Calculated properties

Calculations on In2MnGeTe5 (P3m1) with LDA (remark: doubtful: it includes the strain energy of another functional's geometry) yield an energy of formation of -0.07 eV per atom.